When Te on Cd's site in HgCd3Te4 (I-42m) (site 2b at 0 0 0.5) is calculated with r2SCAN+rVV10 with HSE06 band edges, the PL band width W(300 K) for electron capture by the +1 state is 0.34 eV.
When C on N's site in Mg3MoN4 (Pmn21) (site 4b at 0.23 0.68 0.6) is calculated with r2SCAN with HSE06 band edges, the PL band width W(300 K) for electron capture by the 0 state is 0.48 eV.